We ran AM05 on LaAuO2 in Pnnm (+1.5% biaxial strain in the (010) plane) and found that its conduction-band effective mass is 0.42 m_0.